{"compound": "Ta(NMe2)5 adsorbed on a free monolayer of WSe2", "system": "coverage 0.66 per nm², intact", "method": "ωB97M-V//r2SCAN+rVV10", "remark": "not checked against measurements", "adsorption energy (negative if bound) [eV]": -0.97}
{"compound": "Si(100)-(2×1) fully covered by NH2–Si–Si–H dimers, all oriented the same way within the row", "system": "etch step (*Si)2(*SiH)Si(NH2) + H2O(g) + H2O(g) → (*Si)(*SiH)Si(NH2)(OH) + *SiH + H2O(g) (H2O breaking the Si-Si back bond, with a second H2O as the proton's relay), 1.18 nm² cell", "method": "r2SCAN+rVV10", "change in the cell's outward dipole (at the transition state, from the surface before the step) [e Å]": 0.25, "change in the cell's outward dipole (after the step, with any gaseous product gone, from the surface before the step) [e Å]": 0.01}